DFT results

Crystal, Functional, Remark, Result
cyclo[C(CHC)CHCCHCHCH]* + O* → cyclo[C(CHC)CCCHCHCH]* + OH* on Ru(0001), rev-vdW-DF2, a much lower path may exist, "dTS(C-H), breaking bond 1.56 angstrom; dTS(H-O), forming bond 1.38 angstrom; absolute value of the transition-state imaginary frequency, frozen slab 1484 cm⁻¹; net QTAIM charge on the adsorbate in the transition state -1.60 e; zero-point energy correction to the forward activation energy -0.12 eV"
CCHC(C)O* dissociation to CCC(C)O* + H* at the (110) surface of molybdenum, rev-vdW-DF2, -, "dTS(C-H), breaking bond 1.55 angstrom; absolute value of the transition-state imaginary frequency, frozen slab 1051 cm⁻¹; net QTAIM charge on the adsorbate in the transition state -2.55 e; zero-point energy correction to the forward activation energy -0.16 eV"